Formula; Space group; Case; Theory; Remark; Substitutional energy [eV]
MgZnGa6; P4/mmm; Al substituting for Ga (next to 8 Ga, 2 Mg and 2 Zn), 1 in 24; PBEsol; -; 0.05
chalcopyrite CuBS2; -; Bi_Cu center, on 1 of 8 sublattice sites; LDA; doubtful: it includes the strain energy of another functional's geometry; 5.73
orthorhombic Mg5 Pt1 Y1; No. 63; Cd_Mg center (10-fold site), on 1 of 30 sublattice sites; PBEsol; -; -0.29
cubic ZrV2O7; No. 205; Re_Zr center, on 1 of 4 sublattice sites; r2SCAN; doubtful; 6.84
MAX-phase Ta2GaC; -; Sn_Ga center, on 1 of 8 sublattice sites; PBEsol; -; 0.63
trigonal Mg1 Pb2 S2 Se1; No. 156; Sb_Se center, on 1 of 4 sublattice sites; LDA; -; 2.37
rhombohedral ordered Cs1.5Li1.5As; No. 166; Sn_As center, on 1 of 8 sublattice sites; PBEsol; doubtful; 1.77
monoclinic Mg1 Ru5 Y6; No. 12; Pd_Ru center (site 3 of 3), on 1 of 10 sublattice sites; PBEsol; -; -1.44
monoclinic Nb1 Sb4 V1; No. 8; Hf_Nb center, on 1 of 6 sublattice sites; PBEsol; -; -0.25
tetragonal Hf5 Pt1 Zn4; No. 123; Hg_Zn center (next to 8 Hf, 1 Pt and 5 Zn), on 1 of 16 sublattice sites; HSE06; doubtful: it includes the strain energy of another functional's geometry; 0.45
tetragonal Nb2 Ru1 Ta2; No. 139; Sc_Ta center, on 1 of 10 sublattice sites; r2SCAN+SOC; doubtful: it includes the strain energy of another functional's geometry; 0.14
L12 VCo3; -; Ir_Co center, on 1 of 24 sublattice sites; r2SCAN; -; -0.63